Calculated properties

ThRu2P2 (Pnma), temperature: 300 by Boltzmann equation in PET-OMat, on a structure that the potential relaxed and DFT didn't → directionally averaged lattice contribution to the thermal conductivity at 300 K (MLFF + BTE) 8.71 W/m·K, maximum directional lattice thermal conductivity κ$_{lat}$ at T = 300 K (BTE with MLIP force constants) 10.39 W/m·K, lowest directional lattice thermal conductivity at 300 K from the Boltzmann transport equation with a machine-learning interatomic potential 7.18 W/m·K, highest-to-lowest directional ratio of lattice thermal conductivity κ$_{l}$ at 300 K obtained by solving the BTE with a machine learning potential (MLP) 1.45, mean lattice contribution to the thermal conductivity at 300 K with all elements monoisotopic (Boltzmann equation, machine-learnt potential) 8.82 W/m·K, MLIP-predicted mean relative line width of the phonon modes at 300 K from the Peierls-Boltzmann equation 0.89 %
trimagnesium diarsenide (Ia$\bar{3}$), temperature: 300 by Boltzmann equation in PET-MAD, on a structure that the potential relaxed and DFT didn't → directionally averaged lattice contribution to the thermal conductivity at 300 K (MLFF + BTE) 4.84 W/m·K, maximum directional lattice thermal conductivity κ$_{lat}$ at T = 300 K (BTE with MLIP force constants) 4.84 W/m·K, lowest directional lattice thermal conductivity at 300 K from the Boltzmann transport equation with a machine-learning interatomic potential 4.84 W/m·K, highest-to-lowest directional ratio of lattice thermal conductivity κ$_{l}$ at 300 K obtained by solving the BTE with a machine learning potential (MLP) 1.00, mean lattice contribution to the thermal conductivity at 300 K with all elements monoisotopic (Boltzmann equation, machine-learnt potential) 4.86 W/m·K, MLIP-predicted mean relative line width of the phonon modes at 300 K from the Peierls-Boltzmann equation 1.18 %